Simulation summary

Within PBE+U, rhombohedral CoZnO$_{2}$ (R$\bar{3}$m, no. 166) (initial structure: C2/m) (remark: doubtful: it includes the strain energy of another functional's geometry) is found to have a total energy with respect to the P3m1 structure of 90.13 meV per atom.
Within r2SCAN meta-GGA, a sheet of TaNbS2Se2 (+0.8% biaxial strain in its plane) is found to have a work function Φ of 5.04 eV.
Within CHGNet 0.3.0 (machine-learned potential), tetragonal InGa$_{2}$N$_{3}$ (I$\bar{4}$m2, no. 119) (-1% biaxial strain parallel to (001)) is found to have a lowest q = 0 optical phonon frequency ν$_{opt}$ (minus sign if imaginary) of 102.3 cm^-1.
Within r2SCAN+D3(BJ), S (P3221) (-0.75% biaxial strain in the (0001) plane) is found to have a perpendicular strain ε$_{⊥}$ along the (0001) normal of 0.058 %.
Within PET-OMat-S (machine-learned potential), hexagonal CsLaZr$_{2}$Se$_{6}$ (P$\bar{6}$m2, no. 187) is found to have a V/N of 28.1 Å³ per atom.
Within TPSS, tetragonal Sn$_{3}$Ge$_{2}$ (P4/mbm, no. 127) (remark: doubtful) is found to have a DOS within ~0.2 eV of E$_{F}$ of 0.522 states/eV per atom.
rhombohedral MoTeSe (R3m, no. 160) (+3% (0001) biaxial strain, out-of-plane dimension fixed) was studied in PBE+D3(BJ), where its energy relative to the unstrained structure equals 21.50 meV per atom and its half-trace of the in-plane stress tensor (compression negative) equals 5.189 GPa.
trigonal WMoSe$_{3}$Te (P3m1, no. 156) (+2% (0001) biaxial strain, out-of-plane dimension fixed) was studied in PBE+D3(BJ), where its mean nearest-neighbour distance equals 2.578 Å, its shortest Te–X distance (X in the first shell) equals 2.705 Å and its longest Te bond length in the first coordination shell equals 2.713 Å.